Computed values

Formula, System, Theory, Remark, Result
the reaction Ru(C2H5)Cp(CO)2* → Ru(C2H4)Cp(CO)2* + H* on Ru(10-15), -, optB88-vdW//rev-vdW-DF2, the same calculation in rev-vdW-DF2 missed its lab check, activation barrier from the adsorbed reactant 1.24 eV; energy of the transition state relative to the gas-phase reactant -2.09 eV
Co(CO)(a) → Co(a) + CO(a) on the CoAl(110) surface terminated by both Al and Co, -, RPBE//rev-vdW-DF2, the program warned about an electronic state, activation barrier from the adsorbed reactant 0.10 eV
reaction C2H6* → 2 CH3* on Si-terminated C49-TiSi2(021) (axes a < c < b), -, rev-vdW-DF2, this method missed its lab check, activation barrier from the adsorbed reactant 2.22 eV; energy of the transition state relative to the gas-phase reactant 2.02 eV
surface reaction NO(ads) → N(ads) + O(ads) on Si-terminated TaSi2(10-12), -, optB88-vdW//rev-vdW-DF2, the same calculation in rev-vdW-DF2 missed its lab check; the surface itself rearranges, activation barrier from the adsorbed reactant 0.29 eV
reaction Rh(MeCp)(chd)* → Rh(cyclo[C(CH2)CHCHCHCH])(chd)* + H* on Rh(211), "chd: 1,3-cyclohexadiene", RPBE//rev-vdW-DF2, -, activation barrier from the adsorbed reactant 0.59 eV; energy of the transition state relative to the gas-phase reactant 0.51 eV
splitting of Al(C2H5)F2* into AlF2* and C2H5* on the Al3Ta(110) surface with aluminum as the outermost layer, -, rev-vdW-DF2, this method missed its lab check, activation barrier from the adsorbed reactant 0.88 eV; energy of the transition state relative to the gas-phase reactant -1.28 eV
reaction Ni(CH3N(CH3)CHCH(CH3)O)(dmap)* → Ni(dmap)* + CH3N(CH3)CHCH(CH3)O* on Ni/Si-terminated NiSi(111), dmap: 1-dimethylamino-2-propoxide, optB88-vdW//rev-vdW-DF2, "the same calculation in rev-vdW-DF2 missed its lab check; the saddle has no imaginary mode on a rigid slab; the barrier may be too low, as DFT didn't follow the whole path", activation barrier from the adsorbed reactant 0.22 eV
Mo(c-C(CH2CH2)CHCHCHCH)* → Mo* + c-C(CH2CH2)CHCHCHCH* on Mo(110), -, RPBE//rev-vdW-DF2, "the barrier may be far too high, as the path may not begin at the reactant's lowest pose; DFT didn't follow the whole path", activation barrier from the adsorbed reactant 0.61 eV